DFT results

* Ni3In2Se2 shandite: hybrid DFT (HSE06) volume 17.2 Å³ per atom
* Zr3IrGa5 in P-62m: DFT (r2SCAN) volume 17.3 Å³ per atom
* Sr2MgSe3 in Immm, orthorhombic: DFT-PBEsol volume 26.7 Å³ per atom
* Zn4S3Se in Pmm2, orthorhombic: DFT-PBEsol volume 20.0 Å³ per atom